First-principles data

ordered Ge$_{1.5}$Si$_{1.5}$N$_{4}$ [C2], ε$_{biax}$ = -2% in the (100) plane / DFT (PBEsol) / maximum first-shell bond length around silicon 1.755 Å / out-of-plane strain normal to (100) 2.335 %
NiSi [Pmmn], +1.2% uniaxial strain along [010] / DFT (PBEsol) / maximum first-shell bond length around silicon 2.371 Å / strain averaged over the two transverse directions -0.556 %
GeNiRuSi [P2$_{1}$], +1% uniaxial strain parallel to [010] / DFT (PBEsol) / maximum first-shell bond length around silicon 2.967 Å / strain averaged over the two transverse directions -0.355 %
GeO$_{6}$Si$_{2}$ [C2], ε$_{biax}$ = -4.5% in the (001) plane / DFT (PBEsol) / maximum first-shell bond length around silicon 1.632 Å / out-of-plane strain normal to (001) 1.674 %
SnSi5 [P21/m], -1% biaxial strain in the (001) plane / DFT (r2SCAN) / maximum first-shell bond length around silicon 2.589 Å / out-of-plane strain normal to (001) 0.514 %
SnSi2O6 [C2], -2% uniaxial strain along [001] / DFT (PBEsol) / maximum first-shell bond length around silicon 1.639 Å / strain averaged over the two transverse directions 0.539 %
Ni$_{5}$Pd$_{3}$Si$_{8}$ [Cm], +1.5% uniaxial strain parallel to [001] / DFT (PBE) / maximum first-shell bond length around silicon 2.777 Å / strain averaged over the two transverse directions -0.538 %
BaN$_{8}$Si$_{6}$ [Imm2], ε$_{biax}$ = +0.5% in the (100) plane / DFT (r2SCAN) / maximum first-shell bond length around silicon 1.766 Å / out-of-plane strain normal to (100) -0.300 %
orthorhombic TiNiSi [Pnma], -0.5% biaxial strain in the (010) plane / DFT (PBEsol) / maximum first-shell bond length around silicon 2.609 Å / out-of-plane strain normal to (010) 0.469 %
SiTi [Cmmm], at a pressure of 5 GPa / DFT (PBEsol) / maximum first-shell bond length around silicon 2.757 Å / ΔV/V$_{0}$ -3.220 %
CO$_{8}$Si$_{2}$Sn [C2], ε$_{biax}$ = -0.75% in the (001) plane / DFT (PBE) / maximum first-shell bond length around silicon 1.655 Å / out-of-plane strain normal to (001) 0.424 %
Co$_{4}$NiSi$_{10}$ [C2/m], +1.6% uniaxial strain parallel to [001] / DFT (PBE) / maximum first-shell bond length around silicon 2.765 Å / strain averaged over the two transverse directions -0.577 %
Co$_{2}$NiPtSi$_{4}$ [Pm], at a pressure of 4.5 GPa / DFT (PBEsol) / maximum first-shell bond length around silicon 2.680 Å / ΔV/V$_{0}$ -2.114 %
Si$_{4}$TiV [F222], ε$_{biax}$ = +1% in the (100) plane / DFT (r2SCAN) / maximum first-shell bond length around silicon 2.780 Å / out-of-plane strain normal to (100) -0.317 %
Pt5RuGe2Si [Pm], +2% biaxial strain in the (100) plane / DFT (PBE) / maximum first-shell bond length around silicon 2.557 Å / out-of-plane strain normal to (100) -3.053 %
NiPtSi$_{2}$ [Pmc2$_{1}$], at a pressure of 10 GPa / DFT (PBEsol) / maximum first-shell bond length around silicon 2.682 Å / ΔV/V$_{0}$ -4.572 %
ordered Ge$_{0.5}$Si$_{0.5}$O$_{2}$ [C2], at a pressure of 3 GPa / DFT (PBE) / maximum first-shell bond length around silicon 1.641 Å / ΔV/V$_{0}$ -10.27 %
Pt3Ni2Ge2Si3 [Cmmm], at 8 GPa / PBE+D3(BJ) / maximum first-shell bond length around silicon 2.671 Å / ΔV/V$_{0}$ -5.243 %
Ge$_{2}$Si [C2/m], ε$_{biax}$ = +1% in the (010) plane / DFT (PBEsol) / maximum first-shell bond length around silicon 2.430 Å / out-of-plane strain normal to (010) -0.458 %
orthorhombic PtSi [Pnma], +2% biaxial strain in the (001) plane / DFT (PBE) / maximum first-shell bond length around silicon 2.940 Å / out-of-plane strain normal to (001) -1.777 %
ordered Ge$_{0.9375}$Si$_{0.0625}$ [Pm], at a pressure of 1 GPa / DFT (PBEsol) / maximum first-shell bond length around silicon 2.421 Å / ΔV/V$_{0}$ -1.371 %
Ni$_{3}$PtSi$_{4}$Ti$_{4}$ [Pm], ε$_{biax}$ = +2.4% in the (001) plane / DFT (r2SCAN) / maximum first-shell bond length around silicon 2.728 Å / out-of-plane strain normal to (001) -1.563 %
HfO$_{8}$Si$_{2}$Sn [Pm], ε$_{biax}$ = +2% in the (001) plane / DFT (PBEsol) / maximum first-shell bond length around silicon 1.941 Å / out-of-plane strain normal to (001) -2.127 %
NiPt$_{3}$Si$_{4}$ [Pm], ε$_{biax}$ = +2% in the (001) plane / DFT (PBE) / maximum first-shell bond length around silicon 2.806 Å / out-of-plane strain normal to (001) -1.882 %
GeO$_{7}$Sc$_{2}$Si [Cm], ε$_{biax}$ = +1.6% in the (001) plane / DFT (PBEsol) / maximum first-shell bond length around silicon 1.658 Å / out-of-plane strain normal to (001) -1.646 %
CSi [Pmm2], ε$_{biax}$ = +1.5% in the (100) plane / DFT (PBEsol) / maximum first-shell bond length around silicon 2.512 Å / out-of-plane strain normal to (100) -0.743 %
thortveitite-type O$_{7}$Sc$_{2}$Si$_{2}$, ε$_{biax}$ = +1% in the (001) plane / DFT (PBE) / maximum first-shell bond length around silicon 1.649 Å / out-of-plane strain normal to (001) -0.979 %
HfTiSi4 [F222], -1% uniaxial strain along [001] / DFT (PBE) / maximum first-shell bond length around silicon 3.294 Å / strain averaged over the two transverse directions 0.160 %
ordered Sn$_{0.125}$Si$_{0.875}$ [Pm], ε$_{biax}$ = +1.5% in the (100) plane / DFT (PBE) / maximum first-shell bond length around silicon 2.599 Å / out-of-plane strain normal to (100) -0.457 %
Lu$_{2}$Ni$_{3}$Si$_{5}$ [Ibam], -1% uniaxial strain parallel to [010] / DFT (PBE) / maximum first-shell bond length around silicon 2.531 Å / strain averaged over the two transverse directions 0.335 %
HfNbSi$_{4}$Ti$_{2}$ [Pmmm], ε$_{biax}$ = -2% in the (001) plane / DFT (PBEsol) / maximum first-shell bond length around silicon 2.970 Å / out-of-plane strain normal to (001) 2.039 %
Ge$_{2}$MoSi$_{2}$W [Cm], ε$_{biax}$ = +2.4% in the (010) plane / DFT (r2SCAN) / maximum first-shell bond length around silicon 2.829 Å / out-of-plane strain normal to (010) -1.142 %